Calculated properties

hexagonal CaZrCu4Al2 intermetallic (space group P-6m2, #187) | r2SCAN meta-GGA | plasma frequency 3.65 eV | rms Fermi velocity 4.39 ×10⁵ m/s | resistivity times mean free path 18.2 ×10⁻¹⁶ Ω m² | lowest plasma frequency 2.05 eV | highest plasma frequency 4.23 eV | resistivity times mean free path along best axis 14.3 ×10⁻¹⁶ Ω m²
monoclinic Rh4SiB (space group C2/c, #15) | r2SCAN meta-GGA | mean Bader charge (Rh) -0.35 e | mean Bader charge (Si) 1.23 e | mean Bader charge (B) 0.17 e